Computed values

| Compound | Symmetry | Theory | Density of states N(E) averaged over approximately EF ± 0.2 eV [states/eV per atom] | G_Hill [GPa] | Modulus of elasticity (Hill average) [GPa] | Elastic stiffness constant C11 [GPa] | Elastic stiffness constant C12 [GPa] | Elastic stiffness constant C13 [GPa] |
|---|---|---|---|---|---|---|---|---|
| TiNi5P | P4/mmm | DFT-HSE06 | 0.310 | 71.36 | 192.1 | 273.4 | 193.7 | 158.5 |